Task: estimate the HSE06 hybrid DFT result for the SiO2/4H-SiC(1-100) interface with one nearby Si atom replaced by C (1.3 Å into the 4H-SiC from interface 2, at a site bonded to 3 C + 1 O) (remark: one site in one model; one charge is only metastable; this method missed its lab check).
Answer: +1/0 CTL referenced to the 4H-SiC VBM -0.29 eV, E_C − ε(+1/0) of 4H-SiC 3.42 eV, +1/0 trap level above the valence band edge of amorphous SiO2 2.21 eV, energy from the +1/0 transition level up to the amorphous SiO2 CBM 5.26 eV, 0/-1 CTL referenced to the 4H-SiC VBM 4.04 eV and E_C − ε(0/-1) of 4H-SiC -0.91 eV